Relaxed structures from a DFT study of C on O's site in Ta2O5 (C2/c)

They can include metastable forms and reference structures, such as a clean host or a free molecule. Learned potentials proposed many of the starting structures, and made any amorphous part.

A periodic cell (CO49Ta20, charge +6), relaxed in r2SCAN with forces of up to 0.76 eV/Å left:
70
Lattice="6.4114 -7.3006 0.0282 -7.7548 -2.4335 5.341 -5.068 -7.3006 -5.3974" pbc="T T T"
O 1.206 -13.662 -4.103
Ta -1.02 -13.446 -4.02
Ta -3.592 -10.802 -3.956
Ta -3.058 -6.491 -3.668
O -1.823 -14.956 -3.268
O -1.737 -10.09 -3.348
O -4.234 -9.293 -2.923
O -1.262 -7.368 -2.781
O -0.735 -12.424 -2.537
O -7.162 -10.006 -2.475
O -3.26 -11.77 -2.029
O 3.139 -9.473 -1.981
O -3.517 -6.802 -1.884
Ta -1.366 -10.863 -1.43
O 0.429 -10.227 -1.355
Ta -7.894 -8.528 -1.374
O -6.123 -7.793 -1.357
O -6.072 -12.685 -1.319
Ta -1.371 -5.982 -1.282
O 0.38 -5.361 -1.296
Ta -4.226 -13.181 -1.234
Ta -4.399 -8.568 -1.182
Ta 2.169 -6.077 -1.247
Ta 2.176 -10.768 -0.846
O -8.793 -11.908 -0.67
O -2.454 -9.382 -0.709
O -2.603 -14.311 -0.598
O 3.998 -6.925 -0.616
O -2.426 -4.463 -0.613
O -5.008 -10.081 -0.172
O -4.943 -5.169 -0.238
O 1.462 -2.76 -0.232
O 1.493 -7.504 -0.027
O -5.175 -14.867 0.103
O -7.452 -14.483 0.084
O -1.438 -11.874 0.136
O -7.813 -9.486 0.195
O -1.404 -7.056 0.174
O -1.43 -2.083 0.22
C -6.392 -15.103 0.407
O -10.343 -10.244 0.472
O -3.969 -12.512 0.689
O -3.958 -7.692 0.664
O 2.58 -5.134 0.728
O -3.974 -2.729 0.789
Ta -8.431 -11.075 1.13
Ta -2.131 -8.586 1.245
Ta -8.493 -5.993 1.221
O -0.361 -9.309 1.329
O -6.787 -6.868 1.269
Ta -5.042 -6.166 1.337
Ta -1.941 -3.579 1.323
O -6.73 -11.771 1.425
O -0.241 -4.367 1.427
Ta -4.972 -10.974 1.478
Ta 1.295 -8.429 1.569
O -3.168 -10.1 2.029
O -3.05 -5.19 1.954
O -9.712 -7.453 2.077
O -5.599 -4.631 2.4
O -5.69 -9.493 2.551
O 0.692 -7.024 2.683
O -2.077 -7.611 2.825
O -8.476 -5.124 2.842
O -4.577 -6.958 3.328
O -4.635 -2.115 3.374
Ta -2.754 -5.988 3.655
Ta -2.759 -10.926 3.94
O -1.001 -10.208 4.022
Ta -5.683 -3.695 3.977

A periodic cell (CO49Ta20, charge +5, atomic moments summing to 0.8 μB), relaxed in r2SCAN with forces of up to 0.73 eV/Å left:
70
Lattice="6.4114 -7.3006 0.0282 -7.7548 -2.4335 5.341 -5.068 -7.3006 -5.3974" pbc="T T T"
O 1.207 -13.661 -4.09
Ta -1.003 -13.453 -4.033
Ta -3.589 -10.808 -3.964
Ta -3.024 -6.495 -3.616
O -1.741 -10.1 -3.357
O -1.822 -14.954 -3.275
O -4.233 -9.296 -2.932
O -1.237 -7.404 -2.778
O -0.738 -12.425 -2.545
O -7.172 -10.007 -2.489
O -3.267 -11.775 -2.031
O 3.141 -9.468 -1.975
O -3.537 -6.815 -1.806
Ta -1.37 -10.876 -1.433
O 0.423 -10.222 -1.364
Ta -7.889 -8.526 -1.376
O -6.127 -7.801 -1.375
O -6.065 -12.687 -1.316
Ta -1.438 -5.996 -1.329
O 0.35 -5.384 -1.308
Ta -4.221 -13.186 -1.215
Ta -4.383 -8.56 -1.195
Ta 2.13 -6.062 -1.24
Ta 2.167 -10.762 -0.847
O -8.79 -11.926 -0.683
O -2.462 -9.392 -0.711
O -2.59 -14.305 -0.606
O 3.998 -6.921 -0.613
O -2.441 -4.448 -0.615
O -5.024 -10.058 -0.159
O -4.944 -5.155 -0.223
O 1.452 -2.767 -0.239
O 1.49 -7.504 -0.022
O -5.162 -14.874 0.11
O -7.437 -14.487 0.084
O -1.439 -11.874 0.124
O -7.805 -9.489 0.187
O -1.412 -7.061 0.169
O -1.433 -2.081 0.214
C -6.376 -15.113 0.414
O -10.318 -10.26 0.458
O -3.963 -12.494 0.686
O -3.965 -7.699 0.683
O 2.586 -5.133 0.723
O -3.983 -2.724 0.79
Ta -8.445 -11.08 1.117
Ta -2.124 -8.569 1.228
Ta -8.488 -6.002 1.242
O -0.358 -9.315 1.326
O -6.771 -6.866 1.262
Ta -1.943 -3.581 1.309
O -6.731 -11.773 1.407
Ta -5.034 -6.164 1.35
O -0.243 -4.367 1.426
Ta -4.981 -10.961 1.476
Ta 1.291 -8.426 1.576
O -3.171 -10.092 2.033
O -3.039 -5.197 1.954
O -9.677 -7.405 2.053
O -5.593 -4.635 2.419
O -5.698 -9.501 2.565
O 0.69 -7.024 2.691
O -2.072 -7.619 2.829
O -8.457 -5.097 2.843
O -4.575 -6.962 3.334
O -4.636 -2.11 3.368
Ta -2.746 -6 3.657
Ta -2.767 -10.91 3.932
O -1.005 -10.195 4.028
Ta -5.688 -3.677 3.995

A periodic cell (CO49Ta20, charge +1, atomic moments summing to 0.6 μB), relaxed in r2SCAN with forces of up to 0.27 eV/Å left:
70
Lattice="6.4114 -7.3006 0.0282 -7.7548 -2.4335 5.341 -5.068 -7.3006 -5.3974" pbc="T T T"
Ta -0.779 -13.404 -4.101
O -5.415 -6.823 -4.06
Ta -3.674 -10.967 -3.999
Ta -3.647 -6.116 -3.963
O -1.794 -14.948 -3.367
O -1.812 -10.089 -3.412
O 2.054 -11.873 -2.864
O -4.313 -9.469 -2.862
O -0.78 -12.446 -2.527
O -7.153 -9.974 -2.537
O -0.763 -7.639 -2.547
O -3.321 -11.823 -2.041
O 3.185 -9.356 -2.024
O -3.291 -6.967 -2.045
Ta -1.388 -6.2 -1.516
Ta -1.545 -10.958 -1.449
Ta 1.968 -10.756 -1.407
Ta -7.861 -8.467 -1.426
O -6.081 -7.77 -1.367
O 0.323 -5.351 -1.372
Ta -4.31 -13.383 -1.267
O -6.067 -12.644 -1.323
O 0.207 -10.157 -1.345
Ta -4.316 -8.502 -1.289
Ta 2.104 -6.079 -1.235
O -2.465 -14.242 -0.684
O -8.86 -11.835 -0.715
O -2.494 -9.387 -0.701
O 3.954 -6.959 -0.662
O -2.807 -4.781 -0.536
O -4.963 -14.881 -0.164
O -5.004 -10.017 -0.207
O 1.428 -7.578 -0.153
C -4.139 -5.144 -0.225
O 1.439 -2.709 -0.175
O -7.865 -14.333 0.142
O -1.482 -11.863 0.146
O -7.858 -9.464 0.128
O -1.443 -7.057 0.121
O -1.478 -2.247 0.069
O -10.363 -10.079 0.635
O -3.972 -2.759 0.631
O -3.944 -12.506 0.675
O -3.958 -7.725 0.697
O 2.439 -5.216 0.689
Ta -8.52 -11.038 1.157
Ta -2.102 -8.545 1.243
O -6.7 -6.697 1.168
Ta -8.524 -6.078 1.235
O -0.329 -9.257 1.345
O -0.383 -4.358 1.296
Ta -2.157 -3.619 1.319
O -6.736 -11.685 1.361
Ta -4.955 -10.937 1.379
Ta 1.435 -8.53 1.442
Ta -4.905 -6.142 1.462
O -3.121 -10.094 1.983
O -9.551 -7.622 2.016
O -3.07 -5.196 2.093
O -5.633 -9.45 2.516
O -5.603 -4.576 2.476
O 0.756 -7.029 2.55
O -2.09 -7.588 2.831
O -8.477 -5.125 2.798
O -4.598 -6.963 3.331
O -4.607 -2.087 3.35
Ta -2.766 -10.914 3.93
Ta -2.741 -6.102 3.944
O -0.99 -10.21 4.025
Ta -5.639 -3.63 4.067
